DFT results

[EAM (force field)] monoclinic intermetallic TiW2 (0 0 1) surface (No. 12), film 9.0 angstroms in thickness: surface energy per unit area = 1.99 J m-2
[r2SCAN+rVV10] trigonal Pb2SeSnTe2 (10-10) surface (No. 164), film 15.7 angstroms in thickness: surface energy per unit area = 0.48 J m-2